At the DFT-HSE06 level, Ba3AgSbO6 (R-3c) shows a theoretical band gap of 3.55 eV.

At the DFT-r2SCAN level, TaNi7P2 (I4/mmm) shows a theoretical density of 9.16 g/cc, an energy above the lowest-energy combination of other phases of 33 meV/atom, a cohesive energy of the solid of 5.16 eV per atom and a total density of states (TDOS) at E_F of 0.76 per eV per atom.

At the DFT-r2SCAN level, ZnGa2Se2S2 (P-42_1m) shows an E_f of -0.81 eV per atom.

According to DFT-r2SCAN, Ta3InC2 (P6_3/mmc) has an E_f of -0.57 eV per atom.

According to r2SCAN+rVV10, SrCaNCl (P21/m) has an E_f of -1.81 eV per atom.

According to DFT-r2SCAN, Ru2TaO6 (Cmmm) has an average volume per atom of 11.0 A^3/atom.

According to DFT-r2SCAN, a neutral vacancy on the N sublattice (V_{N}) in HfTa2N (P4/nmm) has a total magnetic moment change ΔM upon vacancy formation of 0.00 μB.

At the DFT-r2SCAN level, Cu2ZnMo2O8 (P2_1/c) shows a B_0 of 45 GPa.